Calculated properties

formula, symmetry, case, theory, volume [Å³/atom]
Bi2RuFeO6, R3, (0001) in-plane biaxial strain of -2%, PBEsol, 12.1